DFT results

Crystal, Space group, System, Theory, Remark, Result
θ-Al2O3, "C2/m, no. 12", "Mg at the Al position neighboring Mg at the Al position, charge +1, spin 3/2, on the Al site with 4 O at a mean 1.77 Å and the Al site with 6 O at a mean 1.93 Å, about C1 symmetry, nucleus: O with 2 Al at 1.82 to 1.92 Å and 1 Mg at 1.93 Å, 3.1 Å from the atom with the most spin", r2SCAN on HSE06 geometries, -, quadrupole coupling eQVzz/h of ¹⁷O -8.25 MHz; net spin on the atom (in its Voronoi cell) 0.559 electrons
baddeleyite (ZrO2), -, "La at the Zr position neighboring a missing O atom, charge +2, spin 1/2, on the O site with 3 Zr at a mean 2.09 Å, about C1 symmetry, nucleus: O with 3 Zr at 2.15 to 2.62 Å and 1 O at 2.43 Å, with the most spin", r2SCAN on HSE06 geometries, -, quadrupole coupling eQVzz/h of ¹⁷O -10.6 MHz; net spin on the atom (in its Voronoi cell) 0.683 electrons
polar orthorhombic HfO2, "Pca21, no. 29", "Ti at the Hf position neighboring Zr at the Hf position, charge -2, spin 1, about C1 symmetry, nucleus: O with 1 Zr at 2.04 Å and 2 Hf at 2.10 to 2.14 Å, 3.56 Å from the atom with the most spin", r2SCAN on HSE06 geometries, the electron may be partly the host's own, quadrupole coupling eQVzz/h of ¹⁷O 1.28 MHz; net spin on the atom (in its Voronoi cell) 0.014 electrons
HfZrO4, "Pc, no. 7", "Pt at the Hf position, polar orthorhombic phase, Hf and Zr in alternate (001) planes, charge -3, spin 1/2, about C1 symmetry, nucleus: O with 1 Hf at 1.99 Å, 1 Zr at 2.07 Å and 1 Pt at 2.26 Å, 2.26 Å from the atom with the most spin", r2SCAN on HSE06 geometries, this charge is never the stable one, quadrupole coupling eQVzz/h of ¹⁷O -3.61 MHz; net spin on the atom (in its Voronoi cell) 0.143 electrons
monoclinic Ga2O3, -, "C at the O position neighboring Sn at the Ga position, charge 0, spin 1/2, on the Ga site with 6 O at a mean 2.00 Å and the O site with 3 Ga at a mean 1.87 Å, about Cs symmetry, nucleus: O with 3 Ga at 1.84 to 1.97 Å, 2.95 Å from the atom with the most spin", r2SCAN on HSE06 geometries, this charge is never the stable one, quadrupole coupling eQVzz/h of ¹⁷O 6.40 MHz; net spin on the atom (in its Voronoi cell) 0.036 electrons
C-type Y2O3, -, "F at the O position neighboring Zr at the Y position, charge -1, spin 1/2, on the Y site with 6 O at a mean 2.28 Å, about C1 symmetry, nucleus: O with 4 Y at 2.22 to 2.30 Å, 4.07 Å from the atom with the most spin", r2SCAN on HSE06 geometries, -, quadrupole coupling eQVzz/h of ¹⁷O 0.99 MHz; net spin on the atom (in its Voronoi cell) 0.069 electrons
anatase TiO2, "I41/amd, no. 141", "Co at the Ti position, charge -2, spin 3/2, about C2 symmetry, nucleus: O with 2 Ti at 1.83 to 1.92 Å and 1 Co at 2.02 Å, 2.02 Å from the atom with the most spin, mean of 2 alike", r2SCAN on HSE06 geometries, -, quadrupole coupling eQVzz/h of ¹⁷O -1.03 MHz; net spin on the atom (in its Voronoi cell) 0.041 electrons
alpha-quartz GeO2, "P3121, no. 152", "Al at the Ge position neighboring Y at the Ge position, charge -1, spin 1/2, about C1 symmetry, nucleus: O with 1 Al at 1.72 Å and 1 Ge at 1.72 Å, 2.63 Å from the atom with the most spin", r2SCAN on HSE06 geometries, -, quadrupole coupling eQVzz/h of ¹⁷O -5.97 MHz; net spin on the atom (in its Voronoi cell) 0.050 electrons
periclase (MgO), -, "Zn at the Mg position, charge +1, spin 1/2, about D2h symmetry, nucleus: O with 6 Mg at 2.09 to 2.12 Å, 3.01 Å from the atom with the most spin, mean of 4 alike", r2SCAN on HSE06 geometries, -, quadrupole coupling eQVzz/h of ¹⁷O -0.43 MHz; net spin on the atom (in its Voronoi cell) 0.015 electrons
HfSiO4, I41/amd, "F on O's site next to F on O's site, charge +1, spin 1/2, about C2 symmetry, nucleus: O with 1 Si at 1.63 Å and 2 Hf at 2.19 to 2.24 Å, 1.63 Å from the atom with the most spin, mean of 2 alike", DD-PBE0 on HSE06 geometries, "this charge is never the stable one; the sign means little, as η is near 1", quadrupole coupling eQVzz/h of ¹⁷O -3.37 MHz
InGaZnO4, "P2/m, no. 10", "Li at the Zn position neighboring Li at the Zn position, Ga and Zn ordered in rows, charge -1, spin 1/2, about Cs symmetry, nucleus: O with 2 Ga at 1.86 to 2.12 Å and 2 Zn at 2.03 Å, 2.67 Å from the atom with the most spin", r2SCAN on HSE06 geometries, -, quadrupole coupling eQVzz/h of ¹⁷O -2.63 MHz; net spin on the atom (in its Voronoi cell) 0.048 electrons